Relaxed structures from a DFT study of these cases, among others:
- a bilayer of SnSSe (Se-Sn-S from the bottom) on PtSe2 in AbC AbC stacking; sites lettered from the bottom, anions in capitals, strained to a common lattice
- a bilayer of SnSSe (Se-Sn-S from the bottom) on PtSe2 in AbC BcA stacking; sites lettered from the bottom, anions in capitals, strained to a common lattice
- a bilayer of SnSSe (Se-Sn-S from the bottom) on PtSe2 midway between AbC AbC and AbC BcA stacking; sites lettered from the bottom, anions in capitals, strained to a common lattice
- a bilayer of SnSSe (Se-Sn-S from the bottom) on PtSe2 in AbC CaB stacking; sites lettered from the bottom, anions in capitals, strained to a common lattice
- a bilayer of SnSSe (Se-Sn-S from the bottom) on PtSe2 sliding from AbC AbC to AbC BcA stacking; sites lettered from the bottom, anions in capitals, strained to a common lattice
- a bilayer of SnSSe (Se-Sn-S from the bottom) on PtSe2 with its upper layer shifted 1/6 of the cell's long diagonal from AbC CaB stacking; sites lettered from the bottom, anions in capitals, strained to a common lattice
- a bilayer of SnSSe (Se-Sn-S from the bottom) on PtSe2 with its upper layer shifted 5/12 of the cell's long diagonal from AbC CaB stacking; sites lettered from the bottom, anions in capitals, strained to a common lattice
- a bilayer of SnSSe (Se-Sn-S from the bottom) on PtSe2 with its upper layer shifted 7/12 of the cell's long diagonal from AbC CaB stacking; sites lettered from the bottom, anions in capitals, strained to a common lattice

They can include metastable forms, forms that only their symmetry keeps from distorting, and reference structures, such as a clean host or a free molecule. Many lattices were held, and may come from another functional.

A free-standing sheet (1 Pt, 1 S, 3 Se and 1 Sn atoms), relaxed in r2SCAN+rVV10:
6
Lattice="3.2134 -1.8553 0 3.2134 1.8553 0 0 0 23" pbc="T T F"
Se 0 0 6.742
Pt 2.142 0 8.056
Se 4.285 0 9.371
Se 4.285 0 13.192
Sn 0 0 14.804
S 2.142 0 16.259

A free-standing sheet (1 Pt, 1 S, 3 Se and 1 Sn atoms), relaxed in r2SCAN+rVV10 with the layers' lateral shift held:
6
Lattice="3.2134 -1.8553 0 3.2134 1.8553 0 0 0 23" pbc="T T F"
Se 0.001 0 6.891
Pt 2.144 0 8.206
Se 4.282 0 9.519
Se 5.367 0 13.042
Sn 1.067 0 14.655
S 3.205 0 16.11

A free-standing sheet (1 Pt, 1 S, 3 Se and 1 Sn atoms), relaxed in r2SCAN+rVV10:
6
Lattice="3.2134 -1.8553 0 3.2134 1.8553 0 0 0 23" pbc="T T F"
Se 0 0 7.117
Pt 2.142 0 8.435
Se 4.285 0 9.744
Se 0 0 12.815
Sn 2.142 0 14.428
S 4.285 0 15.884

A free-standing sheet (1 Pt, 1 S, 3 Se and 1 Sn atoms), relaxed in r2SCAN+rVV10 with the layers' lateral shift held:
6
Lattice="3.2134 -1.8553 0 3.2134 1.8553 0 0 0 23" pbc="T T F"
Se 0 0 7.075
Pt 2.141 0 8.392
Se 4.286 0 9.702
Se 0.527 0 12.858
Sn 2.681 0 14.471
S 4.826 0 15.927

A free-standing sheet (1 Pt, 1 S, 3 Se and 1 Sn atoms), relaxed in r2SCAN+rVV10 with the layers' lateral shift held:
6
Lattice="3.2134 -1.8553 0 3.2134 1.8553 0 0 0 23" pbc="T T F"
Se 0.001 0 7.048
Pt 2.141 0 8.364
Se 4.284 0 9.675
Se 1.067 0 12.885
Sn 3.215 0 14.498
S 5.358 0 15.953

A free-standing sheet (1 Pt, 1 S, 3 Se and 1 Sn atoms), relaxed in r2SCAN+rVV10 with the layers' lateral shift held:
6
Lattice="3.2134 -1.8553 0 3.2134 1.8553 0 0 0 23" pbc="T T F"
Se 0.002 0 7.08
Pt 2.142 0 8.395
Se 4.283 0 9.707
Se 1.609 0 12.854
Sn 3.748 0 14.467
S 5.89 0 15.921

A free-standing sheet (1 Pt, 1 S, 3 Se and 1 Sn atoms), relaxed in r2SCAN+rVV10:
6
Lattice="3.2134 -1.8553 0 3.2134 1.8553 0 0 0 23" pbc="T T F"
Se 0 0 7.116
Pt 2.142 0 8.432
Se 4.285 0 9.744
Se 2.142 0 12.817
Sn 4.285 0 14.43
S 0 0 15.885

A free-standing sheet (1 Pt, 1 S, 3 Se and 1 Sn atoms), relaxed in r2SCAN+rVV10 with the layers' lateral shift held:
6
Lattice="3.2134 -1.8553 0 3.2134 1.8553 0 0 0 23" pbc="T T F"
Se 6.425 0 6.895
Pt 2.141 0 8.21
Se 4.288 0 9.523
Se 3.204 0 13.039
Sn 5.359 0 14.651
S 1.078 0 16.106

A free-standing sheet (1 Pt, 1 S, 3 Se and 1 Sn atoms), relaxed in rev-vdW-DF2:
6
Lattice="3.2339 -1.8671 0 3.2339 1.8671 0 0 0 23" pbc="T T F"
Se 0 0 6.776
Pt 2.156 0 8.096
Se 4.312 0 9.415
Se 4.312 0 13.113
Sn 0 0 14.75
S 2.156 0 16.225

A free-standing sheet (1 Pt, 1 S, 3 Se and 1 Sn atoms), relaxed in rev-vdW-DF2 with the layers' lateral shift held:
6
Lattice="3.2339 -1.8671 0 3.2339 1.8671 0 0 0 23" pbc="T T F"
Se 0.001 0 6.939
Pt 2.158 0 8.259
Se 4.309 0 9.576
Se 5.407 0 12.95
Sn 1.073 0 14.589
S 3.222 0 16.064

A free-standing sheet (1 Pt, 1 S, 3 Se and 1 Sn atoms), relaxed in rev-vdW-DF2:
6
Lattice="3.2339 -1.8671 0 3.2339 1.8671 0 0 0 23" pbc="T T F"
Se 0 0 7.202
Pt 2.156 0 8.527
Se 4.312 0 9.839
Se 0 0 12.684
Sn 2.156 0 14.324
S 4.312 0 15.8

A free-standing sheet (1 Pt, 1 S, 3 Se and 1 Sn atoms), relaxed in rev-vdW-DF2 with the layers' lateral shift held:
6
Lattice="3.2339 -1.8671 0 3.2339 1.8671 0 0 0 23" pbc="T T F"
Se 0.001 0 7.154
Pt 2.154 0 8.477
Se 4.313 0 9.791
Se 0.525 0 12.733
Sn 2.699 0 14.373
S 4.861 0 15.848

A free-standing sheet (1 Pt, 1 S, 3 Se and 1 Sn atoms), relaxed in rev-vdW-DF2 with the layers' lateral shift held:
6
Lattice="3.2339 -1.8671 0 3.2339 1.8671 0 0 0 23" pbc="T T F"
Se 0.002 0 7.112
Pt 2.155 0 8.434
Se 4.311 0 9.749
Se 1.07 0 12.775
Sn 3.236 0 14.416
S 5.395 0 15.89

A free-standing sheet (1 Pt, 1 S, 3 Se and 1 Sn atoms), relaxed in rev-vdW-DF2 with the layers' lateral shift held:
6
Lattice="3.2339 -1.8671 0 3.2339 1.8671 0 0 0 23" pbc="T T F"
Se 0.003 0 7.137
Pt 2.156 0 8.458
Se 4.309 0 9.774
Se 1.618 0 12.75
Sn 3.772 0 14.392
S 5.928 0 15.865

A free-standing sheet (1 Pt, 1 S, 3 Se and 1 Sn atoms), relaxed in rev-vdW-DF2:
6
Lattice="3.2339 -1.8671 0 3.2339 1.8671 0 0 0 23" pbc="T T F"
Se 0 0 7.175
Pt 2.156 0 8.496
Se 4.312 0 9.813
Se 2.156 0 12.711
Sn 4.312 0 14.354
S 0 0 15.826

A free-standing sheet (1 Pt, 1 S, 3 Se and 1 Sn atoms), relaxed in rev-vdW-DF2 with the layers' lateral shift held:
6
Lattice="3.2339 -1.8671 0 3.2339 1.8671 0 0 0 23" pbc="T T F"
Se 6.465 0 6.939
Pt 2.155 0 8.259
Se 4.316 0 9.577
Se 3.221 0 12.95
Sn 5.394 0 14.588
S 1.087 0 16.063

A free-standing sheet (1 Pt, 1 S, 3 Se and 1 Sn atoms), relaxed in optB86b-vdW:
6
Lattice="3.2297 -1.8647 0 3.2297 1.8647 0 0 0 23" pbc="T T F"
Se 0 0 6.774
Pt 2.153 0 8.095
Se 4.306 0 9.416
Se 4.306 0 13.116
Sn 0 0 14.753
S 2.153 0 16.228

A free-standing sheet (1 Pt, 1 S, 3 Se and 1 Sn atoms), relaxed in optB86b-vdW with the layers' lateral shift held:
6
Lattice="3.2297 -1.8647 0 3.2297 1.8647 0 0 0 23" pbc="T T F"
Se 0.002 0 6.934
Pt 2.155 0 8.256
Se 4.303 0 9.575
Se 5.4 0 12.955
Sn 1.071 0 14.593
S 3.218 0 16.068

A free-standing sheet (1 Pt, 1 S, 3 Se and 1 Sn atoms), relaxed in optB86b-vdW:
6
Lattice="3.2297 -1.8647 0 3.2297 1.8647 0 0 0 23" pbc="T T F"
Se 0 0 7.194
Pt 2.153 0 8.52
Se 4.306 0 9.834
Se 0 0 12.693
Sn 2.153 0 14.333
S 4.306 0 15.808

A free-standing sheet (1 Pt, 1 S, 3 Se and 1 Sn atoms), relaxed in optB86b-vdW with the layers' lateral shift held:
6
Lattice="3.2297 -1.8647 0 3.2297 1.8647 0 0 0 23" pbc="T T F"
Se 0.001 0 7.144
Pt 2.152 0 8.469
Se 4.307 0 9.784
Se 0.525 0 12.743
Sn 2.695 0 14.383
S 4.854 0 15.858

A free-standing sheet (1 Pt, 1 S, 3 Se and 1 Sn atoms), relaxed in optB86b-vdW with the layers' lateral shift held:
6
Lattice="3.2297 -1.8647 0 3.2297 1.8647 0 0 0 23" pbc="T T F"
Se 0.002 0 7.106
Pt 2.152 0 8.429
Se 4.305 0 9.747
Se 1.069 0 12.782
Sn 3.232 0 14.422
S 5.388 0 15.896

A free-standing sheet (1 Pt, 1 S, 3 Se and 1 Sn atoms), relaxed in optB86b-vdW with the layers' lateral shift held:
6
Lattice="3.2297 -1.8647 0 3.2297 1.8647 0 0 0 23" pbc="T T F"
Se 0.003 0 7.132
Pt 2.153 0 8.454
Se 4.304 0 9.773
Se 1.616 0 12.755
Sn 3.767 0 14.397
S 5.92 0 15.87

A free-standing sheet (1 Pt, 1 S, 3 Se and 1 Sn atoms), relaxed in optB86b-vdW:
6
Lattice="3.2297 -1.8647 0 3.2297 1.8647 0 0 0 23" pbc="T T F"
Se 0 0 7.17
Pt 2.153 0 8.492
Se 4.306 0 9.811
Se 2.153 0 12.717
Sn 4.306 0 14.359
S 0 0 15.832

A free-standing sheet (1 Pt, 1 S, 3 Se and 1 Sn atoms), relaxed in optB86b-vdW with the layers' lateral shift held:
6
Lattice="3.2297 -1.8647 0 3.2297 1.8647 0 0 0 23" pbc="T T F"
Se 6.457 0 6.934
Pt 2.152 0 8.256
Se 4.31 0 9.576
Se 3.217 0 12.955
Sn 5.387 0 14.593
S 1.085 0 16.067

A free-standing sheet (1 Pt, 1 S, 3 Se and 1 Sn atoms), relaxed in LDA:
6
Lattice="3.193 -1.8435 0 3.193 1.8435 0 0 0 23" pbc="T T F"
Se 0 0 6.856
Pt 2.129 0 8.147
Se 4.257 0 9.439
Se 4.257 0 13.08
Sn 0 0 14.692
S 2.129 0 16.145

A free-standing sheet (1 Pt, 1 S, 3 Se and 1 Sn atoms), relaxed in LDA with the layers' lateral shift held:
6
Lattice="3.193 -1.8435 0 3.193 1.8435 0 0 0 23" pbc="T T F"
Se 0.001 0 7.032
Pt 2.13 0 8.324
Se 4.255 0 9.614
Se 5.338 0 12.902
Sn 1.059 0 14.517
S 3.182 0 15.97

A free-standing sheet (1 Pt, 1 S, 3 Se and 1 Sn atoms), relaxed in LDA:
6
Lattice="3.193 -1.8435 0 3.193 1.8435 0 0 0 23" pbc="T T F"
Se 0 0 7.354
Pt 2.129 0 8.653
Se 4.257 0 9.938
Se 0 0 12.573
Sn 2.129 0 14.193
S 4.257 0 15.647

A free-standing sheet (1 Pt, 1 S, 3 Se and 1 Sn atoms), relaxed in LDA with the layers' lateral shift held:
6
Lattice="3.193 -1.8435 0 3.193 1.8435 0 0 0 23" pbc="T T F"
Se 0.001 0 7.295
Pt 2.127 0 8.592
Se 4.258 0 9.878
Se 0.514 0 12.633
Sn 2.666 0 14.254
S 4.803 0 15.707

A free-standing sheet (1 Pt, 1 S, 3 Se and 1 Sn atoms), relaxed in LDA with the layers' lateral shift held:
6
Lattice="3.193 -1.8435 0 3.193 1.8435 0 0 0 23" pbc="T T F"
Se 0.003 0 7.242
Pt 2.127 0 8.536
Se 4.256 0 9.825
Se 1.055 0 12.688
Sn 3.196 0 14.308
S 5.329 0 15.76

A free-standing sheet (1 Pt, 1 S, 3 Se and 1 Sn atoms), relaxed in LDA with the layers' lateral shift held:
6
Lattice="3.193 -1.8435 0 3.193 1.8435 0 0 0 23" pbc="T T F"
Se 0.003 0 7.266
Pt 2.129 0 8.559
Se 4.255 0 9.85
Se 1.597 0 12.663
Sn 3.725 0 14.285
S 5.854 0 15.735

A free-standing sheet (1 Pt, 1 S, 3 Se and 1 Sn atoms), relaxed in LDA:
6
Lattice="3.193 -1.8435 0 3.193 1.8435 0 0 0 23" pbc="T T F"
Se 0 0 7.303
Pt 2.129 0 8.595
Se 4.257 0 9.887
Se 2.129 0 12.626
Sn 4.257 0 14.249
S 0 0 15.699

A free-standing sheet (1 Pt, 1 S, 3 Se and 1 Sn atoms), relaxed in LDA with the layers' lateral shift held:
6
Lattice="3.193 -1.8435 0 3.193 1.8435 0 0 0 23" pbc="T T F"
Se 6.384 0 7.036
Pt 2.128 0 8.328
Se 4.261 0 9.618
Se 3.181 0 12.898
Sn 5.326 0 14.513
S 1.072 0 15.966

A free-standing sheet (1 Pt, 1 S, 3 Se and 1 Sn atoms), relaxed in r2SCAN+rVV10 with the layers' lateral shift held:
6
Lattice="3.2134 -1.8553 0 3.2134 1.8553 0 0 0 23" pbc="T T F"
Se 3.214 1.853 6.98
Pt 2.142 -0.001 8.295
Se 4.284 0.003 9.607
Se 1.069 0.452 12.953
Sn 3.214 0.468 14.565
S 5.357 0.472 16.021
